DFT results

ReSTe in P6₃mc was studied in DFT-r2SCAN (remark: doubtful: it includes the strain energy of another functional's geometry), where its energy of formation equals -0.02 eV/atom.

Pt₃N in P6₃22 was studied in DFT-PBEsol, where its density equals 18.51 g/cm³, its mean distance to the nearest neighbour equals 2.114 Å, its lattice constant a equals 5.182 Å, its lattice constant c equals 4.622 Å and its mean distance from the Pt site to its 2 nearest neighbours equals 2.114 Å.

Within optB86b-vdW, CoPdSi₂ in P2₁ (remark: doubtful: it includes the strain energy of another functional's geometry) is found to have an energy of formation of -0.40 eV/atom.

Within DFT-PBEsol, BaMgS₂ in R3̄m is found to have an elastic constant C13 of 40.49 GPa, an elastic constant C33 of 102.9 GPa, an elastic constant C44 of 34.80 GPa, a Poisson's ratio (Hill average) of 0.301, a longitudinal speed of sound in a polycrystal of 4.883 km/s and a transverse speed of sound in a polycrystal of 2.607 km/s.

GeCO₄ in F4̄3m was studied in DFT-PBE, where its density equals 2.659 g/cm³, its mean distance to the nearest neighbour equals 1.437 Å, its lattice constant a equals 7.187 Å and its mean distance from the C site to its 4 nearest neighbours equals 1.378 Å.

PbZnSSe in P4/mmm was studied in DFT (LDA), where its volume equals 21.9 Å³/atom.

Within SCAN, Mo₃CrCN₃ in Pm (at 1.5 GPa) is found to have a volume of 9.6 Å³/atom.

Within DFT-PBE, WTiMo2Te8 in Pmm2 (remark: doubtful: it includes the strain energy of another functional's geometry) is found to have an energy of formation of -0.23 eV/atom.

Within PET-OMat-S (machine-learned potential), NiFe₂ in Fm3̄m is found to have a shear modulus (Hill average) of 1.07 GPa, a Young's modulus (Hill average) of 3.19 GPa, an elastic constant C11 of 124.6 GPa, an elastic constant C12 of 119.3 GPa and an elastic constant C44 of 0.51 GPa.

Within LDA (VWN), rock-salt TiN in Fm-3m is found to have a density of states within about 0.2 eV of the Fermi level of 0.405 states/eV per atom and a mean Fermi velocity of 7.283 10⁵ m/s.

Within HSE06@PBE, ordered HTa₀.₅Nb₀.₅O₃ in R3̄ is found to have a calculated band gap of 3.94 eV.

TiSnS₃Se in P3m1 was studied in MACE-MPA-0+D3(BJ) (machine-learned potential), where its energy of formation equals -0.88 eV/atom.